Computed values

| Compound | Symmetry | Method | Specific surface energy [J m⁻²] |
|---|---|---|---|
| (120) KO3V surface | Pbcm, no. 57 | r2SCAN+rVV10 | 0.39 |
| (10-10) Ga3NO3 surface | R-3m, no. 166 | r2SCAN meta-GGA | 1.56 |